Simulation summary

r2SCAN with HSE06 band edges run on WO3 (space group P21/c), Sr on W's site finished: highest stable charge state = 4 e, minimum stable charge state = -4 e
r2SCAN+rVV10 run on Ge(111) surface with each topmost Ge atom bonded to one H atom, etch step (*Ge)GeHCl2 + HF(g) + H2O(g) → *GeH + GeHCl2F(g) + H2O(g) (HF breaking the last Ge-Ge back bond, with H2O as the proton's relay), in-plane cell area of 1.25 nm² (remark: its k-points omit Γ, so the gap may be too wide) finished: slab HOMO energy vs. vacuum before the reaction step = -5.13 eV, slab LUMO energy vs. vacuum before the reaction step = -3.64 eV, E_HOMO − E_vac of the slab (after the step, any gaseous product desorbed) = -4.69 eV, E_LUMO of the reacted slab (E_vac = 0, any gas product removed) = -3.20 eV
LAK on r2SCAN geometries run on amorphous In-Ga-Zn oxide (In:Ga:Zn = 3:2:1), O atom (bonded to 2 In and 1 Ga; 3.00 Å from the defect) at an O vacancy holding two H (charge +2; as one H on metal and a hydroxyl; the missing O was bonded to 3 In and 1 Ga; nearest metals In at 2.1 Å, In at 2.2 Å, Ga at 2.4 Å, In at 2.4 Å and Ga at 3.7 Å) (remark: such values missed their lab check; a learned potential made the glass) finished: ¹⁷O NMR quadrupolar coupling parameter C_Q = 4.74 MHz
r2SCAN with HSE06 band edges run on ordered AlSb₀.₁₂₅As₀.₈₇₅ (space group #216), molybdenum dopant on an aluminum site (MoAl), ordered alloy, 16e, local environment 3As+1Sb, average bond 2.49 Å (remark: such peaks were too low in GaN) finished: peak emission energy Eem for hole capture at charge 0 (if radiative) = 0.91 eV
HSE06//r2SCAN+rVV10 run on diamond(111), with one H on each top C atom, after replacing 18.3 H per nm² by F, removal of one surface atom as CF2(g), cell area 0.88 nm² (remark: not checked against measurements; an upper bound) finished: lowest removal energy found among the sites, with any ligands supplied by the surface = 7.86 eV
HSE06 ΔSCF on r2SCAN+rVV10 geometries run on hydroxylated (001) surface of anatase TiO₂ with 4.7 terminal OH groups per nm², Hf atom (bonded to 3 N and 5 C) of intact adsorbed HfCp(NMe2)3, adsorbed at an areal density of 0.78/nm² (remark: not checked against measurements; the real surface's full reconstruction is left out; at best metastable, as a reacted form is lower; less sure for a transition metal in a compound) finished: hafnium 4f7/2 binding energy minus that of hafnium bonded to 3 nitrogen and 5 carbon atoms in gaseous HfCp(NMe2)3 = 0.74 eV
PBEsol run on Cu (space group Fm-3m), randomly placed Mo atoms on Cu sites, 5.8 per 100 lattice sites, begun with parallel moments (remark: relaxed without spin) finished: d_min(Mo–Mo) = 2.25 Å, shortest Mo–Cu distance = 2.52 Å, d_min(Cu–Cu) = 2.43 Å
rev-vdW-DF2 run on Al(CH₃)Cl* fragmentation step giving AlCl* + CH₃* on an Co(0001) slab finished: Al–C distance in the transition state, breaking bond = 2.21 Å, imaginary frequency of the transition state (magnitude, rigid slab) = 53 1/cm, q_ads(TS), net Bader charge = 0.59 e, zero-point energy correction to the forward activation energy = -0.03 eV
optB88-vdW on rev-vdW-DF2 geometries run on bare Al(111), ordered monolayer of the thiol C4H10S (R-SH → RS* + ½ H2, R = butyl), 4.15 molecules per nm², 2 per cell (remark: not checked against measurements; noisy by about 0.05 eV) finished: surface work function prior to functionalisation = 4.21 eV
ωB97M-V/SMD//B3LYP-D4 run on breaking of the Si-O bond of Si(OH)₂-O in ring Si(OH)₂O(SiH₂O)₂ (strained SiO₂ cluster) by water, with H₃PO₄ assisting, in aqueous solution, 3 additional explicit H₂O, etchant at 1 mol L⁻¹, associative reaction path (remark: this method missed its lab check) finished: Gibbs free energy of association of the separated reactants into the reactant complex at 25 °C = 19.3 kJ/mol, Gibbs free energy of the first intermediate (adduct) relative to the separated reactants at 25 °C = 53.5 kJ/mol
HSE06 ΔSCF on r2SCAN geometries run on hexagonal gallium nitride, indium dopant on a gallium site neighboring a fluorine dopant on a nitrogen site (InGa–FN), charge 0, atom: N with 3 Ga at 1.90 to 1.92 Å and 1 In at 2.18 Å, 2.2 Å from the defect (remark: such values missed their lab check) finished: N 1s binding energy shift with respect to the pristine bulk = -0.59 eV
HSE06 run on O vacancy with added H and OH near the interface of SiO2 on Si0.75Ge0.25(001) strained to Si, depth in Si₀.₇₅Ge₀.₂₅ = 0.3 Å, relative to interface 1 (remark: one site in one model; a lower structure may be missing; not checked against measurements) finished: binding energy (positive if bound) relative to a free H atom and a free OH radical (charge 0 before and after) = 6.38 eV, binding energy (positive if bound) relative to a free H atom and a free OH radical (Fermi level at the VBM of Si0.75Ge0.25) = 6.38 eV, binding energy (positive if bound) relative to a free H atom and a free OH radical (Fermi level at mid-gap of Si0.75Ge0.25) = 6.38 eV, binding energy (positive if bound) relative to a free H atom and a free OH radical (Fermi level at the CBM of Si0.75Ge0.25) = 6.38 eV